According to rev-vdW-DF2, MoO(CH2CHCH2) adsorbed on Mo(110) with an O precoverage of 10.7 nm⁻² (1.12 nm² of surface per periodic cell) (remark: the layer rearranges into a higher form than its reference, and a lower one may exist; the layer has a lower arrangement that the search missed) has a shortest bond from adsorbate Mo to surface Mo of 2.46 Å, a nearest-neighbour O_ads–Mo_surf distance of 2.10 Å, a longest intra-adsorbate Mo-C bond length of 2.33 Å, a length of the longest C-C bond within the adsorbed species of 1.42 Å and an intra-adsorbate Mo–O bond length of 1.94 Å.